Computed values

formula	symmetry	case	experiment	theory	remark	magnetic moment [μB/atom]
CoFe	Cmme	-	CoFe (Pm-3m): saturation moment per atom = 2.42 μB (ordered alloy)	LDA	-	2.09
YTiF6	Fm-3m	-	-	r2SCAN	-	0.12
CoSnBr6	R-3	-	-	PBEsol+SOC	-	0.37
CrWN2	R3m	spins parallel	-	LDA	-	0.00
SrCrF4	I4/mcm	spins alternating (101) planes	-	r2SCAN	-	0.00
Ru2CoNi2Al3	R3m	-	-	r2SCAN	-	0.36
YUO4	P4/mmm	+1.6% biaxial strain in the (001) plane	-	PBEsol+U+SOC	-	0.12
Fe7Ni3	C2/m	+2% uniaxial strain along [001], other dimensions held	unstrained Fe0.7Ni0.3 (alloy): saturation moment per atom = 2.272 μB (2 K, mean moment, mainly bcc with minor fcc before annealing)	r2SCAN	-	2.12
La4VP2Se	P2/m	-	-	HSE06	not the ground state	0.53
LuCo	Pm-3m	-	-	LDA	-	0.13
copper(II) hexafluorozirconate	R-3	-	-	r2SCAN+D3(BJ)	-	0.12
Ba2FePbO6	Fm-3m	at 6 GPa	-	TM	not the ground state	0.35
vacancy-ordered double perovskite potassium hexabromoosmate	-	-	-	HSE06	-	0.22
MnCoNi2	Pmmm	+1.5% biaxial strain in the (001) plane, other dimensions held	-	PBEsol	-	0.00
MnFePt2Ni2	P2	-	-	r2SCAN	-	0.00
Nb2VS2Se4	P3m1	-	-	rev-vdW-DF2+SOC	-	0.09